{"compound": "a-Y2Si2O7", "system": "reaction Si-O + H2O → Si-OH + H-O of one molecule with one Si-O bond, local geometry of one site picked for a low-energy final state: 1.7 Å bond from the attacked Si (4 O ligands) to the leaving O (bound to 2 Si and 1 Y, angles to the bond 128° and 139°)", "method": "rev-vdW-DF2 on r²SCAN+rVV10 geometries", "remark": "barely checked against measurements; a learned potential made the glass; other bonds change too; probably about 0.2 eV too low, to judge by coupled cluster on molecules; the search is unsure in glasses with a metal; the highest of 3 saddles; the H passes by way of another atom; includes the molecule's move from another atom, where it may react more easily", "barrier to reaction from the molecule's energetically most favourable state beside the bond [eV]": 1.33}
{"compound": "amorphous InGaZnO4 quenched at 270 K/ps", "system": "O atom (neighbours Ga at 1.79 Å (which has 4 O), Zn at 1.91 Å (4 O), Zn at 1.92 Å (4 O); 2.41 Å from the defect) at interstitial H (charge 0; as H on metal; nearest metals Zn at 1.8 Å, Zn at 2.0 Å, In at 2.3 Å, Ga at 2.7 Å and Ga at 3.1 Å)", "method": "HSE06 on r²SCAN geometries", "remark": "a learned potential made the glass; this form is never the stable one in HSE06", "contact hyperfine parameter for O-17 [MHz]": -31.2, "principal ¹⁷O hyperfine coupling constant of smallest magnitude [MHz]": -17.1, "oxygen-17 principal hyperfine parameter A of intermediate magnitude [MHz]": -17.3, "principal ¹⁷O hyperfine coupling constant of largest magnitude [MHz]": -59.2}
{"compound": "amorphous Ga2O3", "system": "O atom (neighbours Ga at 1.81 Å (which has 4 O), Ga at 1.84 Å (5 O), Ga at 1.90 Å (5 O)), defect-free, quenched sample 1, 1 eV broadening, energy scale calibrated to ZnO's measured peak", "method": "r²SCAN with half a core hole", "remark": "such values missed their lab check; a learned potential made the glass", "X-ray absorption onset E_onset at the O K edge (0.25 Mb criterion) [eV]": 533.35, "O K-edge XAS intensity-weighted average energy (IWAE, 528–548 eV) [eV]": 539.74, "energy of the 1st of 2 peaks in the oxygen K-edge X-ray absorption spectrum [eV]": 535.6, "photon energy of O K-edge absorption peak 2 of 2 [eV]": 542.1}
{"compound": "N2H4* + O* -> NH2NH* + OH* on Ru (10-15)", "method": "rev-vdW-DF2", "remark": "this method missed its lab check; the barrier may be too low, as DFT didn't follow the whole path", "E_TS − E_IS, with the reactants adsorbed separately as the initial state [eV]": 0.69}